Cd2 Hg1 S2 Se1 (No. 156), indium-on-cadmium substitution (In(Cd)) (next to 1 S and 3 Se), 1 out of 8 by DFT-LDA (remark: doubtful: it includes the strain energy of another functional's geometry) → substitution energy 0.40 eV